## Re substituting for Mo at the Σ5 (310)[001] symmetric tilt grain boundary in bcc Mo, one Re per 0.31 nm² of grain boundary, 0 K tensile test along the boundary normal without Poisson contraction, 52-site bicrystal, smallest width 5.2 Å, boundary separation 13 Å, strain referenced to the pristine bicrystal length, tensile positive
PBEsol results
σ_nn(ε = 0%): -0.1 GPa
σ_nn(ε = 3%): 11.7 GPa
σ_nn(ε = 6%): 21.0 GPa
σ_nn(ε = 9%): 27.9 GPa
σ_nn(ε = 12%): 29.2 GPa
σ_nn(ε = 13.5%): 29.4 GPa